Computed values

Calculations on an O atom (bonded to 3 Zn at 1.93 to 1.96 Å) in amorphous InGaZnO4 of low density (5.24 g/cm³) (defect-free, quenched sample 5) with r2SCAN with semicore states (remark: such values missed their lab check; a learned potential made the glass) yield a quadrupole coupling C_Q of ¹⁷O of -3.07 MHz.